Task: estimate the result of a mean-field microkinetic model on rev-vdW-DF2 (worse than guessing on published processes) for Ir thermal ALD (Ir(EtCp)(COD)/purge/NH3/purge) on Ir(211) (doses: 10 Pa for 2 s then 100 Pa for 10 s, with 5 s purges, cod: 1,5-cyclooctadiene) (remark: this model missed its lab check; every site acts as a step edge in the model; the precursor already loosens a ligand as it lands; the model has no sink for the precursor's carbon, so any that stays limits growth; no growth of Ir, with solid C favoured; that may be false, as this functional puts deposition too far uphill).
Answer: net Ir growth per cycle at 100 °C 0.00 atoms/nm², net Ir growth per cycle at 200 °C 0.00 atoms/nm² and net Ir growth per cycle at 300 °C 0.00 atoms/nm²